First-principles data

## HfSi on an AlAs(001) substrate
DFT (r2SCAN) results
interfacial energy per unit area (γ_int): 1.17 J/m²